Within PBEsol, Pt6ZrTb (P4/mmm, #123) is found to have a square-wire resistivity ρ (w = 8 nm, T = 300 K) of 24.0 μΩ-cm.
Sc2ZrN3 (Immm) was studied in r²SCAN, where its volumetric mass density equals 5.33 g/cc, its energy relative to competing phases equals -1 meV/atom, its cohesive energy per atom equals 6.83 eV atom⁻¹ and its electronic DOS g(EF) equals 0.19 per eV per atom.
Within Eliashberg theory (on r2SCAN's linear response, with PBEsol's spin-orbit correction), Ta2Hf3B6 (Cmmm, #65) (spin-orbit: if heavy) is found to have a r2SCAN-based isotropic Migdal–Eliashberg critical temperature corrected for spin-orbit interaction where applicable of 0.0 K, an anisotropic Migdal–Eliashberg critical temperature Tc (r²SCAN, SOC-corrected where applicable) of 0.0 K, a dimensionless e-ph coupling constant of 0.25, an electron-phonon-coupling-weighted log-average phonon energy of 30.7 meV, a γ (r2SCAN, with SOC correction if any) of 7.22 mJ/(mol K²) and an electron–phonon coupling constant times mean square phonon energy (r2SCAN, including any spin–orbit correction) of 528 meV².
ordered Mg0.5Cd0.25Zn0.25S (I-42m, #121) was studied in r²SCAN, where its bulk modulus B0 equals 64 GPa.